{"compound": "V_O near the SiO2/Al0.25Ga0.75N interface on the polar faces of Al0.25Ga0.75N", "system": "5.9 Å into the amorphous SiO2 from interface 1, the metal face, (0001), of Al0.25Ga0.75N against SiO2, total charge 0, reaction: among the atoms of Si-Si + a free H atom, a step that forms Si-H", "method": "DFT (r2SCAN)", "remark": "one path at one site in one model; the start was held apart, and is no minimum; not checked against measurements", "E_FS − E_IS [eV]": -3.13}